Simulation summary

Formula; Space group; Theory; Remark; Alloy formation enthalpy from the P4/mbm parent compounds Mg3Si2 and Mg3Ge2 [meV/atom]
Mg6SiGe3; Amm2, #38; LAK; doubtful: it includes the strain energy of another functional's geometry; 3.201